Computed values

[r2SCAN+rVV10] α-cristobalite SiO2(101) with 4.9 single silanols per nm², band of the torsion of OH bonded to Si (one mode per cell) at the reacting site before the step O-HfCl3* + tBuOH → O-HfCl2(OtBu)* + HCl (earlier: HfCl4 binds at O-H and loses Cl as HCl), 1.6 nm² cell (remark: not checked against measurements): IIR per cell (E ⊥ surface) = 3.4 km/mol